Calculated properties

Task: estimate the r2SCAN meta-GGA result for NiRh₂Pt₆ (C2/m).
Answer: formation enthalpy -0.04 eV per atom

Q: What does r2SCAN meta-GGA give for the 151Eu Mössbauer spectrum of Eu2O2S (P-3m1)?
A: The isomer shift (IS) at the Eu site relative to EuF₃ is 0.6 mm/s.